First-principles data

Calculations on BiFe(BO3)2 in R-3 with r²SCAN+U yield a Bi-projected mean phonon frequency of 92 cm⁻¹, a Fe-projected mean phonon frequency of 247 cm⁻¹, a B-projected mean phonon frequency of 885 cm⁻¹ and an O-projected mean phonon frequency of 478 cm⁻¹. Calculations on BaIn₂Te₄ in Cccm with r²SCAN+rVV10 yield a Ba-projected mean phonon frequency of 74 cm⁻¹, an In-projected mean phonon frequency of 115 cm⁻¹ and a Te-projected mean phonon frequency of 95 cm⁻¹. Calculations on Ca3PI3 in I4132 with r²SCAN+rVV10 yield a Ca-projected mean phonon frequency of 168 cm⁻¹, a P-projected mean phonon frequency of 231 cm⁻¹ and an I-projected mean phonon frequency of 75 cm⁻¹. With DFT (r2SCAN), we obtain for BaGa₂SiS₆ in P1 a Ba-projected mean phonon frequency of 56 cm⁻¹, a Ga-projected mean phonon frequency of 185 cm⁻¹, a Si-projected mean phonon frequency of 399 cm⁻¹ and a S-projected mean phonon frequency of 253 cm⁻¹. Calculations on CuAlTe₂ in Pm with r²SCAN+rVV10 yield a Cu-projected mean phonon frequency of 100 cm⁻¹, an Al-projected mean phonon frequency of 267 cm⁻¹ and a Te-projected mean phonon frequency of 101 cm⁻¹. With r²SCAN+U, we obtain for Ba₂TaVO₆ in I4/mmm a Ba-projected mean phonon frequency of 117 cm⁻¹, a Ta-projected mean phonon frequency of 182 cm⁻¹, a V-projected mean phonon frequency of 284 cm⁻¹ and an O-projected mean phonon frequency of 407 cm⁻¹. Calculations on CaZrGeO5 in P-1 with DFT (r2SCAN) yield a Ca-projected mean phonon frequency of 192 cm⁻¹, a Zr-projected mean phonon frequency of 224 cm⁻¹, a Ge-projected mean phonon frequency of 301 cm⁻¹ and an O-projected mean phonon frequency of 441 cm⁻¹. With r²SCAN+U, we obtain for Ba₄CoNbO₈ in Cmmm a Ba-projected mean phonon frequency of 107 cm⁻¹, a Co-projected mean phonon frequency of 224 cm⁻¹, a Nb-projected mean phonon frequency of 254 cm⁻¹ and an O-projected mean phonon frequency of 356 cm⁻¹. With DFT (r2SCAN), we obtain for HfPd₅Si in P4/mmm a Hf-projected mean phonon frequency of 114 cm⁻¹, a Pd-projected mean phonon frequency of 153 cm⁻¹ and a Si-projected mean phonon frequency of 307 cm⁻¹. With r²SCAN+rVV10, we obtain for CdIn₂GeAs₄ in I4̄2m a Cd-projected mean phonon frequency of 99 cm⁻¹, an In-projected mean phonon frequency of 121 cm⁻¹, a Ge-projected mean phonon frequency of 187 cm⁻¹ and an As-projected mean phonon frequency of 174 cm⁻¹. With r²SCAN+U, we obtain for GaAl₂VO₆ in R3 a Ga-projected mean phonon frequency of 237 cm⁻¹, an Al-projected mean phonon frequency of 410 cm⁻¹, a V-projected mean phonon frequency of 314 cm⁻¹ and an O-projected mean phonon frequency of 499 cm⁻¹. With DFT (r2SCAN), we obtain for RhSnTe in P21/c a Rh-projected mean phonon frequency of 171 cm⁻¹, a Sn-projected mean phonon frequency of 135 cm⁻¹ and a Te-projected mean phonon frequency of 132 cm⁻¹. With r²SCAN+rVV10, we obtain for ordered AgI₀.₇₅Br₀.₂₅ in I4̄2m an Ag-projected mean phonon frequency of 67 cm⁻¹, an I-projected mean phonon frequency of 85 cm⁻¹ and a Br-projected mean phonon frequency of 106 cm⁻¹. With DFT (r2SCAN), we obtain for primitive tetragonal YRh₄B₄ an Y-projected mean phonon frequency of 139 cm⁻¹, a Rh-projected mean phonon frequency of 168 cm⁻¹ and a B-projected mean phonon frequency of 455 cm⁻¹. Calculations on CaAg2S2 in P-3m1 with DFT (r2SCAN) yield an Ag-projected mean phonon frequency of 71 cm⁻¹, a Ca-projected mean phonon frequency of 168 cm⁻¹ and a S-projected mean phonon frequency of 212 cm⁻¹. Calculations on Ba₂Mg₂CuP₃ in P6₃/mmc with DFT (r2SCAN) yield a Ba-projected mean phonon frequency of 89 cm⁻¹, a Mg-projected mean phonon frequency of 247 cm⁻¹, a Cu-projected mean phonon frequency of 112 cm⁻¹ and a P-projected mean phonon frequency of 228 cm⁻¹. With DFT (r2SCAN), we obtain for LaRhIn₅ in P4/mmm a La-projected mean phonon frequency of 120 cm⁻¹, a Rh-projected mean phonon frequency of 136 cm⁻¹ and an In-projected mean phonon frequency of 102 cm⁻¹. Calculations on Tl₂CdGeTe₄ in I4̄2m with r²SCAN+rVV10 yield a Tl-projected mean phonon frequency of 38 cm⁻¹, a Cd-projected mean phonon frequency of 90 cm⁻¹, a Ge-projected mean phonon frequency of 175 cm⁻¹ and a Te-projected mean phonon frequency of 91 cm⁻¹. Calculations on Ba₃Al₂P₄ in Pnma with r²SCAN+rVV10 yield a Ba-projected mean phonon frequency of 82 cm⁻¹, an Al-projected mean phonon frequency of 288 cm⁻¹ and a P-projected mean phonon frequency of 235 cm⁻¹. Calculations on BaCa₂MgSi₂O₈ in P3̄ with DFT (r2SCAN) yield a Ba-projected mean phonon frequency of 103 cm⁻¹, a Ca-projected mean phonon frequency of 211 cm⁻¹, a Mg-projected mean phonon frequency of 338 cm⁻¹, a Si-projected mean phonon frequency of 595 cm⁻¹ and an O-projected mean phonon frequency of 457 cm⁻¹. With DFT (r2SCAN), we obtain for CuMg₁₄AlO₁₆ in Pmmm a Cu-projected mean phonon frequency of 126 cm⁻¹, a Mg-projected mean phonon frequency of 347 cm⁻¹, an Al-projected mean phonon frequency of 380 cm⁻¹ and an O-projected mean phonon frequency of 445 cm⁻¹. Calculations on K₆Si₂O₇ in P2₁/c with DFT (r2SCAN) yield a K-projected mean phonon frequency of 137 cm⁻¹, a Si-projected mean phonon frequency of 576 cm⁻¹ and an O-projected mean phonon frequency of 422 cm⁻¹. Calculations on Na2MnTiS4 in P2/m with DFT (r2SCAN) yield a Na-projected mean phonon frequency of 166 cm⁻¹, a Mn-projected mean phonon frequency of 147 cm⁻¹, a Ti-projected mean phonon frequency of 172 cm⁻¹ and a S-projected mean phonon frequency of 222 cm⁻¹. Calculations on MgAgP in F4̄3m with DFT (r2SCAN) yield a Mg-projected mean phonon frequency of 217 cm⁻¹, an Ag-projected mean phonon frequency of 72 cm⁻¹ and a P-projected mean phonon frequency of 240 cm⁻¹.